DFT results

Rh(Me-amd)(CO)2 adsorbed on Rh(111) precovered with 1.9 Me-amd per nm², 1.57 nm² cell, Me-amd: N,N'-dimethylacetamidinate by rev-vdW-DF2 -> longest Rh-C bond length within the adsorbate 1.98 Å, longest C-O bond length within the adsorbate 1.23 Å